Calculated properties

CdInGaSe2Te2 (C2), at 2 GPa by PBEsol (remark: doubtful) => static dielectric constant 12.6
SrLaNi4 (F-43m) by vdW-DF2 => volume 18.5 Å³/atom
CdCu2S2Se2Sn (C2), +0.75% biaxial strain parallel to (001) by r2SCAN+rVV10 => energy relative to the unstrained cell 0.658 meV/atom, mean in-plane stress, positive in tension 0.627 GPa
Al4ScW2 (I4/mmm) by PBEsol => volume 16.3 Å³/atom